crystal; space group; method; shear modulus [GPa]; Young's modulus [GPa]
TiV4W3; P-4m2; DFT-LDA; 51; 143
cubic AcRuO3; Pm-3m; DFT (r2SCAN); 59; 161
HfVO3; R-3; r2SCAN+U; 72; 190
Ba2CuO3; Immm; r2SCAN+U; 41; 107